binary-encounter-Bethe (BEB) theory on G0W0 levels//ωB97X-D3(BJ) predicts that gaseous CdH (name: cadmium monohydride) (remark: not checked against measurements) has an electron collisional ionisation rate coefficient in a Maxwellian plasma with kT_e = 2 eV of 5.7e-16 m³/s, an electron collisional ionisation rate coefficient in a Maxwellian plasma with kT_e = 3 eV of 2.9e-15 m³/s, an electron collisional ionisation rate coefficient in a Maxwellian plasma with kT_e = 5 eV of 1.3e-14 m³/s and an electron collisional ionisation rate coefficient in a Maxwellian plasma with kT_e = 10 eV of 4.9e-14 m³/s. binary-encounter-Bethe (BEB) theory on G0W0 levels//ωB97X-D3(BJ) predicts that gaseous SCl2 (name: sulfur dichloride) (remark: not checked against measurements) has an electron collisional ionisation rate coefficient in a Maxwellian plasma with kT_e = 2 eV of 2.7e-16 m³/s, an electron collisional ionisation rate coefficient in a Maxwellian plasma with kT_e = 3 eV of 2.2e-15 m³/s, an electron collisional ionisation rate coefficient in a Maxwellian plasma with kT_e = 5 eV of 1.5e-14 m³/s and an electron collisional ionisation rate coefficient in a Maxwellian plasma with kT_e = 10 eV of 7.6e-14 m³/s.